DFT results

1. Mn3MoO6 (space group R3): r2SCAN+U shear modulus 50 GPa, Young's modulus 133 GPa
2. MnCoRhAs (space group F-43m): r²SCAN shear modulus 58 GPa, Young's modulus 156 GPa
3. ZrTi5C3 (space group C2/m): r²SCAN shear modulus 106 GPa, Young's modulus 267 GPa
4. La6Gd2O11 (space group Pm): r²SCAN shear modulus 36 GPa, Young's modulus 97 GPa
5. CuMoO4-III (space group P-1): r2SCAN+U shear modulus 54 GPa, Young's modulus 139 GPa
6. Fe3Ge (space group Immm): r²SCAN shear modulus 48 GPa, Young's modulus 130 GPa
7. Mn2SiO6 (space group C2/m): r2SCAN+U shear modulus 111 GPa, Young's modulus 283 GPa
8. ilmenite ZnSnO3: r²SCAN shear modulus 48 GPa, Young's modulus 131 GPa
9. C5HB2N2 (space group R-3m): r2SCAN+rVV10 shear modulus 110 GPa, Young's modulus 265 GPa
10. La2BeAlGeSi (space group P63mc): r²SCAN shear modulus 63.1 GPa, Young's modulus 150 GPa
11. MnCoB (space group Pmma): r²SCAN shear modulus 158 GPa, Young's modulus 388 GPa
12. MgNi2O4 (space group I41/amd): r2SCAN+U shear modulus 64 GPa, Young's modulus 171 GPa